{"compound": "N3≡Ga• dangling bond near the SiO2/Al0.25Ga0.75N polar-face interfaces", "system": "0.6 Å into the Al0.25Ga0.75N from interface 1, the metal face, (0001), of Al0.25Ga0.75N against SiO2, total charge 0, reaction: among the atoms of Ga-H + NH3, a step that breaks Ga-H, Ga-O and N-H and forms Al-N, Al-H, Ga-O and H-H", "method": "RPBE", "remark": "one path at one site in one model; the H2 is bound to the site; not checked against measurements", "initial-state energy relative to the isolated neutral passivated site and gas-phase NH3 [eV]": -0.63, "energy of the final state with respect to the neutral passivated site alone and a free NH3 molecule [eV]": 0.27}